First-principles data

Ga5IrZr3 (No. 157), neutral antisite Ir on the Zr sublattice (Ir_{Zr}), supercell size: 27 atoms, reference: pure elements by optPBE-vdW (remark: doubtful: it includes the strain energy of another functional's geometry) => ΔE_f 1.96 eV
CaCu6Mg6 (No. 191), neutral antisite Ca on the Mg sublattice (Ca_{Mg}) (14-fold site), supercell size: 39 atoms, reference: pure elements by HSE06 (remark: doubtful: it includes the strain energy of another functional's geometry) => ΔE_f 0.50 eV
AlCa6Zn (No. 12), neutral Zn vacancy (V_{Zn}), supercell size: 32 atoms, reference: pure elements by PET-OMAD-S (machine-learned potential) => ΔE_f 0.72 eV
ceria (CeO2) (Fm-3m), neutral O vacancy, 48-atom cell, O-rich by MACE-MPA-0+D3(BJ) (machine-learned potential) => ΔE_f 2.76 eV